{"formula": "hydroxylated α-cristobalite SiO₂(101) (single silanols, 4.9 OH/nm²)", "case": "reaction Al-O-H* + TiCl4 → Al-O-TiCl3* + HCl (next cycle's ligand exchange; following O-H* + AlMe3 → O-AlMe2* + CH4 and then O-AlMe2* + H2O → O-AlMe(OH)* + CH4 and then O-AlMe(OH)* + H2O → O-Al(OH)2* + CH4; the grafted Al is bonded to one O and one OH of the surface), calculated in a cell of 1.63 square nanometers", "xc": "r²SCAN+rVV10", "remark": "the starting surface has a lower form", "TS bond length of the new H-Cl bond [angstrom]": 1.57, "TS bond length of the new Ti-O bond [angstrom]": 1.85, "saddle-point distance R(O···H) of the bond broken in the reaction [angstrom]": 1.19, "saddle-point distance R(Ti···Cl) of the bond broken in the reaction [angstrom]": 3.06, "lower limit on νi of the TS imaginary mode [cm⁻¹]": 417}